First-principles data

β-Si3N4(0001) covered with NH2 (6.0 nm⁻²) and NH (6.0 nm⁻²), band of the wag of NH2 bonded to Hf and Si (the 4th highest in wavenumber of 4 such; one mode per cell) at the reacting site after the step N-H* + HfBr4 → N-HfBr3* + HBr, 1.5 nm² cell; r2SCAN+rVV10 (remark: the product may have lower forms; less sure, as it couples to atoms that were held); share of the named motion in the band 68 %
initially bare HfO2(-111) (monoclinic phase) + 1.5 HBr/nm² adsorbed, 1.31 nm² cell; HSE06//r2SCAN+rVV10; shift of the vacuum level from the unmodified surface (against the potential deep in the slab) 0.25 eV
H-occupied O vacancy in amorphous In-Ga oxide with In:Ga = 1:5, charge 0, with H bonded to Ga at 1.63 Å, In at 2.36 Å, and 2.60 Å from the nearest O; r2SCAN meta-GGA (remark: a learned potential made the glass); Bader charge of H -0.49 e
the reaction Al(CH3)3* → Al(CH3)2* + CH3* on Mo(321) precovered with 3.6 N(CH3)2 per nm², 1.11 nm² cell; RPBE//rev-vdW-DF2 (remark: the layer rearranges into a higher form than its reference, and a lower one may exist); energy of the transition state relative to the gas-phase reactant 1.86 eV
reaction Al(EtCp)Cl2* → Al(EtCp)Cl* + Cl* on Al/Ru-terminated RuAl(110); harmonic transition-state theory on optB88-vdW//rev-vdW-DF2 (remark: the same calculation in rev-vdW-DF2 missed its lab check on barriers; an adsorbate's ring lies on the surface, and has nearly left its metal); log10 of the forward rate constant in s⁻¹ (200 °C) 8.2; log10 of the forward rate constant in s⁻¹ (300 °C) 9.0; log10 of the forward rate constant in s⁻¹ (400 °C) 9.6; log10 of the backward rate constant in s⁻¹ (300 °C, per site at unit coverages) 10.2
clean GaN(10-10) surface after uptake of 2.0 Cl atoms/nm², reaction HCl(g) → Cl(surface) + 1/2 H2(g), 0.99 nm² cell; r2SCAN+rVV10 (remark: not checked against measurements); mean reaction energy (from zero up to this coverage) -0.79 eV
(110) surface of MgF2, ligand transfer F* + AlCl3 → Cl* + AlFCl2, which hands Cl to a top Mg atom (originally bonded to 5 F), 1.58 nm² cell; HSE06-D3(BJ)//r2SCAN+rVV10 (remark: not checked against measurements; the ligand ends on another atom); reaction energy (from the most strongly bound state found to the separated products) 2.77 eV
gaseous Se(OH)2, name: dihydroxoselenium; G0W0@ωB97X-D3(BJ)//ωB97X-D3(BJ) (remark: not checked against measurements); binding energy of occupied level 8 (counted from the highest, with levels of like energy grouped) 22.4 eV; binding energy of occupied level 9 (counted from the highest, with levels of like energy grouped) 31.5 eV; binding energy of occupied level 10 (counted from the highest, with levels of like energy grouped) 32.3 eV
amorphous Ga-Zn oxide (Ga:Zn = 2:1), O atom (bonded to 3 Ga; 3.61 Å from the defect) at interstitial H (charge -1; as H on metal; nearest metals Ga at 1.5 Å, Ga at 3.3 Å, Zn at 3.3 Å, Ga at 3.3 Å and Ga at 3.4 Å); LAK on r2SCAN geometries (remark: such values missed their lab check; a learned potential made the glass; usually not the lowest form at this charge; includes a lasting rearrangement of the glass); quadrupole coupling C_Q of ¹⁷O 5.65 MHz
indium zinc oxide (amorphous, 1 In per 5 Zn), O atom (bonded to 4 Zn; 3.77 Å from the defect) at interstitial H (charge -1; as a hydroxyl; nearest metals Zn at 2.4 Å, Zn at 2.4 Å, In at 2.6 Å, Zn at 2.7 Å and In at 2.9 Å); HSE06 on r2SCAN geometries (remark: such values missed their lab check; a learned potential made the glass; it may ionize in a larger cell; metals trap two of the electrons, and in HSE06 such forms are almost never as stable as charge +1); quadrupole coupling C_Q of ¹⁷O 1.27 MHz
t-phase (P42/nmc) HfO2 with Sr dopants on 3.12% of cation sites and both compensating (1.56%) and uncompensated (3.12%) vacancies on the O sublattice, stress-free, one quasi-random Hf31SrO61 cell; r2SCAN+rVV10 (remark: the tetragonal cell is distorted, and is tetragonal only on average); density 10.338 g/cm³; effective polar phonon frequency 259 cm-1
monoclinic Hf0.5Zr0.5O2 (P21/c) alloyed with Al and Mo at 12.5% and 6.25% of the metal sites, respectively, stress-free, one quasi-random Hf13Zr13Al4Mo2O64 cell; DFT-LDA (remark: not checked against measurements); mean optical permittivity 5.23
SiO2 on Si(111), Si dangling bond (backed by two O and one Si) (charge 0; spin moment 1 μB; 1.4 Å into the amorphous SiO2 from the interface; nearest its centre are Si at 0.0 Å, O at 1.6 Å and O at 1.7 Å) in a stack; PBEsol on HSE06 geometries (remark: atoms' shifts narrowly missed their lab check; one small model of the interface); initial-state Si 2p binding-energy shift caused by the defect (one atom 3.9 Å from the defect's centre) 0.00 eV; initial-state O 1s binding-energy shift caused by the defect (one atom 4.0 Å from the defect's centre) 0.00 eV
monoclinic ZrO2, Sc–Nb defect pair (Sc_{Zr}–Nb_{Zr}), charge -1, spin 1/2, about C1 symmetry, nucleus: Zr with 7 O at 2.04 to 2.29 Å, 3.41 Å from the atom with the most spin; PBEsol on HSE06 geometries (remark: hardly checked against measurements for such a metal; the isotropic part lacks core polarization); axial ⁹¹Zr hyperfine coupling b (A∥ = a + 2b) 0.94 MHz
pristine Al(100) after an uptake of 0.8 F atoms nm⁻², recoil ejection of AlF from the surface, kick along the outward normal to the group AlF as a whole with ligands that it shared with its neighbours, which has 8 Al-Al and 1 F-Al bonds to the surface and whose Al lies 1.16 Å below the highest atom, 1.27 nm² cell at 0 K, one trajectory after a recoil of 3.124 eV; r2SCAN molecular dynamics; largest displacement in the slab (as the AlF comes clear) 0.21 Å
OH-terminated amorphous InGaZnO4 (6.9 OH nm⁻²), those unreacted O-H bonds that were held in place (3 per cell) around the step O-H* + O-SiH2(NHtBu)* → (O)2SiH2* + tBuNH2 (earlier: SiH2(NHtBu)2 binds at O-H and loses NHtBu as tBuNH2), 1.2 nm² cell; finite-field PBEsol (remark: not checked against measurements; one small patch, and a learned potential made the glass; the product may have lower forms; each bond is taken as a local mode); summed infrared intensity of their stretches (after the step, field normal to the surface) 53 km/mol